a mean-field microkinetic model on optB88-vdW//rev-vdW-DF2 (worse than guessing on published processes) gives thermal ALD of Mo on Mo(110) from MoO2(acac)2, then SiH(CH3)3 (doses: 10 Pa for 2 s then 100 Pa for 10 s, with 5 s purges, acac: acetylacetonate) (remark: this model missed its lab check; the model has no sink for the precursor's carbon, so any that stays limits growth; saturation is unsure, as dense layers rebuild the surface; no growth of Mo, with solid C favoured; that may be false, as this functional puts deposition too far uphill) a net Mo GPC at 100 °C of 0.00 atoms/nm², a net Mo GPC at 200 °C of 0.00 atoms/nm², a net Mo GPC at 300 °C of 0.00 atoms/nm² and a net Mo GPC at 400 °C of 0.00 atoms/nm².